We ran dielectric-dependent range-separated hybrid r²SCAN on free-standing monolayer 2H-MoTe2 with O replacing Te next to a vacancy of Te in the opposite Te plane (remark: such values missed their lab check) and found that its (0/-1) level relative to the valence band maximum is 1.42 eV, its (0/-1) level's depth below the conduction band minimum is 0.48 eV and its vacuum-referenced (0/-1) charge transition level is -3.98 eV.
We ran hybrid DFT (HSE06) on interstitial lithium in B-tantalum pentoxide [C2/c] and found that its d_min(Li–O), q = +1 is 1.94 Å and its d_min(Li–O), q = 0 is 1.93 Å.
We ran r²SCAN+rVV10//rev-vdW-DF2 on *MoO(OH)Br2 → *MoO2Br2 + *H on Mo3Si(110) (Si-terminated) (remark: this method puts whole depositions too far uphill) and found that its energy of reaction with all species adsorbed separately is -0.04 eV.
When a single C impurity on a lattice site in the uppermost plane of the stepped (10-15) surface of Ru (C does not stay on-site when relaxed) is calculated with RPBE on rescaled rev-vdW-DF2 geometries (remark: the same calculation in rev-vdW-DF2 missed its lab check on pure metals), the E_sub (C from CH4(g) − 2 H2(g), Ru to Ru(s)) is 2.39 eV and the ΔE_seg (this site minus the equivalent site at 3.9 Å depth) is -1.99 eV.
We ran DFT (r2SCAN) on an isolated 0.71 nm thick (111) slab of scandium trialuminide [Pm-3m] (3-atomic-layer slab, ordered Cl adsorption on the top side at a coverage of 3.5 × 10¹⁴ atoms/cm², conduction along [1-21] at 300 K) (remark: not checked against measurements; for the clean film: very sensitive to the Fermi level) and found that its ballistic conductance ratio G/G_clean (same crystallographic direction) is 0.954.
When self-trapped holes (a peroxide at charge +2) in amorphous In-Ga-Zn oxide (In:Ga:Zn = 1:3:2) (charge +2, as a peroxide ion, with O bonded to Ga at 1.87 Å, In at 2.21 Å, and O bonded to Zn at 1.92 Å, In at 2.56 Å) is calculated with DFT (r2SCAN) (remark: a learned potential made the glass; the holes would rather be in the valence band), the d(O–O) is 1.493 Å, the ω_max of the defect (harmonic, host fixed) is 869 cm^-1 and the mean Bader charge on those oxygen atoms is -0.70 e.
When Ta at the Cu/TiN coincidence phase boundary with (111) planes facing each other and N-terminated TiN (one solute atom per 0.66 nm², with TiN strained -2.4% and -2.4% to fit a 4:3 surface-cell match at 30° rotation) is calculated with DFT-PBEsol (remark: the same calculation in r2SCAN missed its lab check; an idealized interface, with no sites tried inside the TiN; the two sides sheared, so it depends on the coverage), the Rice-Wang change in work of separation per solute atom, solute on the Cu fracture surface (negative if embrittling) is 2.67 eV.
When hafnium on the tin site in cassiterite (tin dioxide) (uncharged defects, concentration 1×10^20 cm^-3) is calculated with PBEsol (partly with r²SCAN force constants) + T-matrix and Boltzmann transport (remark: the same calculation in r2SCAN missed its lab check), the mean rate of pure mass-difference scattering of phonons by defects at 1.5 THz is 0.32 ns⁻¹, the mean rate of pure mass-difference scattering of phonons by defects at 2 THz is 1.6 ns⁻¹, the mean rate of pure mass-difference scattering of phonons by defects at 3 THz is 20 ns⁻¹, the mean rate of pure mass-difference scattering of phonons by defects at 4 THz is 12 ns⁻¹, the mean rate of pure mass-difference scattering of phonons by defects at 6 THz is 7.7 ns⁻¹ and the mean rate of pure mass-difference scattering of phonons by defects at 8 THz is 14 ns⁻¹.
When the reaction Ni(EtCp)2(g) + 2 SiH3N(CH3)2(g) → NiSi2(s) + 2 cyclo[C(CCH2)CHCHCHCH](g) + 2 CH3NCH2(g) + 7 H2(g) is calculated with r²SCAN+rVV10//rev-vdW-DF2 (remark: this method missed its lab check, putting depositions too far uphill), the electronic energy change of the reaction, ΔE is 8.04 eV, the ΔG at 200 °C with each gas at 1 bar is 1.88 eV, the ΔG at 300 °C with each gas at 1 bar is 0.85 eV and the ΔG at 400 °C with each gas at 1 bar is -0.19 eV.
When the reaction CO* → C* + O* on Sc/Si-terminated ScSi(010) (axes c < a < b) is calculated with r²SCAN+rVV10//rev-vdW-DF2 (remark: the same calculation in rev-vdW-DF2 missed its lab check; the program warned about an electronic state), the transition-state energy relative to the adsorbed reactant is 0.65 eV and the saddle-point energy with respect to the gaseous reactant is -1.09 eV.
When a Ga atom (bonded to 4 O; 3.96 Å from the defect) at an O vacancy holding two H (charge +2; as one H on metal and a hydroxyl; the missing O was bonded to 2 In and 1 Zn; nearest metals In at 2.0 Å, Zn at 2.5 Å, Zn at 2.8 Å, Zn at 3.7 Å and Ga at 4.0 Å) in reduced-density amorphous InGaZnO4 (ρ = 4.75 g cm⁻³) is calculated with DFT (r2SCAN) (remark: not checked against measurements; a learned potential made the glass; includes a lasting rearrangement of the glass; without the cell's charged background, about 0.2 eV higher per unit of positive charge; with the core hole its sign may differ), the initial-state Ga 1s core-level shift (CLS) from the mean Ga binding energy in the defect-free film is 0.48 eV and the initial-state Ga 1s core-level shift (CLS) from the same atom's binding energy in the pristine structure is 0.20 eV.
When the reaction O-MoCl4* + Si2H6 → O-MoHCl3* + SiH2(SiH3)Cl (ligand swap with a co-reactant; following O-H* + MoCl5 → O-MoCl4* + HCl; the grafted Mo is bonded to one O of the surface) on SiO2(101) surface (α-cristobalite) bearing 4.9 OH/nm² as single silanols (1.63 nm² simulation cell) is calculated with r²SCAN+rVV10 (remark: not checked against measurements), the adsorption energy before reaction (negative if bound) is -0.32 eV, the ΔE_rxn from the separated reactants to the separated products is 0.15 eV, the pre-desorption reaction energy, from separated reactants to adsorbed products is -0.50 eV and the desorption energy of the gaseous product is 0.65 eV.